ordered Si2.5Sn1.5C in Cm, +2% uniaxial strain along [010], other dimensions held by r2SCAN meta-GGA (remark: doubtful: the k-mesh, or the interpolation on it, may be too coarse) => minimum distance from Si to its nearest neighbors 1.798 angstrom, largest Si–ligand distance in the first coordination shell 2.806 angstrom
Ag2 Hg1 S3 Si1 Te1 in Cm by HSE06 hybrid DFT => minimum distance from Si to its nearest neighbors 2.130 angstrom, largest Si–ligand distance in the first coordination shell 2.133 angstrom
ordered Ag2CdSi0.5Ge0.5S4 in Pm by HSE06 hybrid DFT => minimum distance from Si to its nearest neighbors 2.125 angstrom, largest Si–ligand distance in the first coordination shell 2.142 angstrom
La2 O5 Si1 in C2/c by r2SCAN meta-GGA => minimum distance from Si to its nearest neighbors 1.625 angstrom, largest Si–ligand distance in the first coordination shell 1.651 angstrom
ordered Mg4PdAg2Sn0.5Si0.5 in C2/m by r2SCAN meta-GGA => minimum distance from Si to its nearest neighbors 2.801 angstrom, largest Si–ligand distance in the first coordination shell 2.917 angstrom
C5 Ge6 Si5 in Cm by DFT (PBEsol) => minimum distance from Si to its nearest neighbors 1.860 angstrom, largest Si–ligand distance in the first coordination shell 1.952 angstrom
β-Lu2Si2O7 by HSE06 hybrid DFT => minimum distance from Si to its nearest neighbors 1.622 angstrom, largest Si–ligand distance in the first coordination shell 1.631 angstrom
HfZr2NiSi4 in Pm by r2SCAN meta-GGA => minimum distance from Si to its nearest neighbors 2.266 angstrom, largest Si–ligand distance in the first coordination shell 3.291 angstrom
Ir2Ni2Ge3Si in Pm by r2SCAN meta-GGA => minimum distance from Si to its nearest neighbors 2.377 angstrom, largest Si–ligand distance in the first coordination shell 2.478 angstrom
ordered Sn1.5Si1.5N4 in C2 by HSE06 hybrid DFT => minimum distance from Si to its nearest neighbors 1.701 angstrom, largest Si–ligand distance in the first coordination shell 1.800 angstrom
ordered Cd2Ge0.5Si0.5O4 in P2/m by HSE06 hybrid DFT => minimum distance from Si to its nearest neighbors 1.741 angstrom, largest Si–ligand distance in the first coordination shell 1.911 angstrom
Cl4 H2 Si2 in P21/c by HSE06+D3 => minimum distance from Si to its nearest neighbors 1.474 angstrom, largest Si–ligand distance in the first coordination shell 1.474 angstrom
Co1 Rh1 Sc1 Si2 in C2 by r2SCAN meta-GGA => minimum distance from Si to its nearest neighbors 2.220 angstrom, largest Si–ligand distance in the first coordination shell 2.375 angstrom
ordered Ge0.875Si0.125 in Cm by r2SCAN meta-GGA => minimum distance from Si to its nearest neighbors 2.402 angstrom, largest Si–ligand distance in the first coordination shell 2.419 angstrom
Ge1 Si13 in Cm by r2SCAN meta-GGA => minimum distance from Si to its nearest neighbors 2.350 angstrom, largest Si–ligand distance in the first coordination shell 2.397 angstrom
ordered ScNbFeSi0.5Ge1.5 in Cm by r2SCAN meta-GGA => minimum distance from Si to its nearest neighbors 2.235 angstrom, largest Si–ligand distance in the first coordination shell 2.764 angstrom